DFT results

crystal & symmetry & system & method & remark & result \\
\hline
orthorhombic Sr$_3$Zn$_4$Sb$_4$ & Immm & - & DFT-PBEsol & - & density of states within about 0.4 eV of the Fermi level 0.358 states/eV per atom \\
PtSTe & P3m1 & neutral Pt vacancy, 27-atom cell & DFT (r2SCAN) & - & density of states within about 0.4 eV of the Fermi level 0.337 states/eV per atom \\
TaFePtNi & P4mm & - & DFT (r2SCAN) & - & density of states within about 0.4 eV of the Fermi level 0.831 states/eV per atom; spin polarisation near the Fermi level -40.96 %; largest spin moment on one atom 3.217 μB \\
tetragonal Hf$_3$TiC$_2$N$_2$ & P4mm & neutral C-on-N antisite (next to 5 Hf and 1 Ti), 32-atom cell & DFT-PBEsol & - & density of states within about 0.4 eV of the Fermi level 0.232 states/eV per atom \\
tetragonal Fe$_4$Co$_3$Ni & I4/mmm & neutral Co vacancy (site 1 of 2), 32-atom cell & DFT-PBE & - & density of states within about 0.4 eV of the Fermi level 0.898 states/eV per atom; spin polarisation near the Fermi level -65.73 %; net spin moment of the cell 66.96 μB; largest spin moment on one atom 2.835 μB \\
TiPtNi2Si4 & Pm & - & r2SCAN+rVV10 & - & density of states within about 0.4 eV of the Fermi level 0.507 states/eV per atom \\
trigonal PbGeCSi & P3m1 & - & DFT (r2SCAN) & - & density of states within about 0.4 eV of the Fermi level 0.108 states/eV per atom \\
orthorhombic WTiS$_4$ & Imma & - & r2SCAN+D3(BJ) & - & density of states within about 0.4 eV of the Fermi level 0.464 states/eV per atom \\
monoclinic CoPt$_2$Ni & P2/m & - & DFT (r2SCAN) & - & density of states within about 0.4 eV of the Fermi level 0.841 states/eV per atom; spin polarisation near the Fermi level -60.74 %; largest spin moment on one atom 2.177 μB \\
trigonal LiAg$_2$ & P$\bar{3}$m1 & - & DFT (LDA) & - & density of states within about 0.4 eV of the Fermi level 0.278 states/eV per atom \\
trigonal TaNbAl$_{10}$ & P312 & Sn dopant on an Al site (site 4 of 5), 10% Sn & DFT-PBE & doubtful & density of states within about 0.4 eV of the Fermi level 0.325 states/eV per atom \\
cubic InMo & Pm$\bar{3}$m & - & DFT (LDA) & - & density of states within about 0.4 eV of the Fermi level 1.175 states/eV per atom; shear modulus (Hill average) 55.66 GPa; Young's modulus (Hill average) 151.3 GPa \\
hexagonal TaMoSe$_4$ & P$\bar{6}$m2 & In dopant on a Mo site, 1 in 4 & rev-vdW-DF2 & doubtful & density of states within about 0.4 eV of the Fermi level 0.662 states/eV per atom \\
monoclinic W$_2$V$_2$S$_5$Te$_3$ & Cm & - & DFT (r2SCAN) & doubtful & density of states within about 0.4 eV of the Fermi level 0.433 states/eV per atom \\
trigonal SiAl$_2$ & P$\bar{3}$m1 & - & LAK & - & density of states within about 0.4 eV of the Fermi level 0.376 states/eV per atom \\
Hf3NbO8 & I-42m & neutral O vacancy (10-fold site), 24-atom cell & DFT (r2SCAN) & doubtful & density of states within about 0.4 eV of the Fermi level 0.289 states/eV per atom \\
TiVO4 & Pc & - & LDA+U & - & density of states within about 0.4 eV of the Fermi level 0.262 states/eV per atom; spin polarisation near the Fermi level 99.96 %; largest spin moment on one atom 1.063 μB \\
Li6CdZn & R-3m & Mn substituting for Li (next to 1 Cd, 10 Li and 3 Zn), 1 in 24 & LAK & - & density of states within about 0.4 eV of the Fermi level 0.327 states/eV per atom; spin polarisation near the Fermi level -4.49 %; net spin moment of the cell 4.663 μB; largest spin moment on one atom 4.228 μB \\
monoclinic Hf$_5$N$_5$O$_2$ & C2/m & vanadium dopant on a Hf site (next to 4 N and 2 O), 1 in 15 & DFT (r2SCAN) & - & density of states within about 0.4 eV of the Fermi level 0.120 states/eV per atom; spin polarisation near the Fermi level 36.65 %; net spin moment of the cell 2.346 μB; largest spin moment on one atom 1.658 μB \\
LiCoAs & P4/nmm & neutral As vacancy, 24-atom cell & DFT-PBEsol & doubtful & density of states within about 0.4 eV of the Fermi level 0.587 states/eV per atom \\
θ-Al$_2$Cu & I4/mcm & Pt dopant on a Cu site, 12.5% Pt & optB88-vdW & - & density of states within about 0.4 eV of the Fermi level 0.363 states/eV per atom \\
Mg2Ag & I4/mmm & - & TPSS & doubtful & density of states within about 0.4 eV of the Fermi level 0.220 states/eV per atom \\
TaHfS₃Se & No. 156 & niobium on the hafnium site (NbHf), 1 out of 4 & PBE+D3(BJ) & - & density of states within about 0.4 eV of the Fermi level 0.393 states/eV per atom \\
tetragonal Cu$_3$Ag & P4/mmm & Au dopant on a Cu site (site 1 of 2), under -2% of biaxial strain in the (001) plane, 16.7% Au & r2SCAN+D3(BJ) & - & density of states within about 0.4 eV of the Fermi level 0.270 states/eV per atom \\